Ti$_{2}$CN (space group I4$_{1}$/amd), bound H–vacancy pair, with the vacancy on the N site,; RPBE on rescaled r²SCAN geometries (remark: not checked against measurements); log10 of the vacancies per host atom needed to trap half of the H (100 °C) -29.0; log10 of the vacancies per host atom needed to trap half of the H (400 °C) -16.1; log10 of the vacancies per host atom needed to trap half of the H (800 °C) -10.2
RuAl (space group Pm-3m), H trapped at a vacancy of Ru; r²SCAN (remark: not checked against measurements); log10 of the vacancies per host atom needed to trap half of the H (100 °C) -8.1; log10 of the vacancies per host atom needed to trap half of the H (400 °C) -4.7; log10 of the vacancies per host atom needed to trap half of the H (800 °C) -3.1